Computed values

We ran MACE-MPA-0 (machine-learned potential) on SmBCO (Cu3SmBa2O7) (under biaxial strain of +2.4% in the (001) plane) and found that its mean biaxial stress (tension positive) is 5.745 GPa.